Calculated properties

When substitutional Fe (Fe(C)) in cubic diamond (C) (total magnetic moment 1 μB for q = +1 and 0 μB for q = 0) is calculated with DD-r2SCAN (remark: such values missed their lab check), the reorganization energy in charge state +1, from the optimized geometry of charge state 0 is 0.07 eV, the S (q = +1, from the q = 0 geometry) is 0.57, the effective phonon energy ħΩ in charge state +1, along the +1/0 configuration coordinate is 118 meV, the reorganization energy in charge state 0, from the optimized geometry of charge state +1 is 0.07 eV, the S (q = 0, from the q = +1 geometry) is 0.58 and the effective phonon energy ħΩ in charge state 0, along the +1/0 configuration coordinate is 122 meV.

We ran r2SCAN+rVV10//rev-vdW-DF2 on the reaction cyclo[CH2CHCHCHCHCH]* → C6H6* + H* on Si-terminated Mo5Si3(110) (remark: not checked against measurements) and found that its surface reaction energy ΔE, each adsorbate in its own cell is -0.12 eV.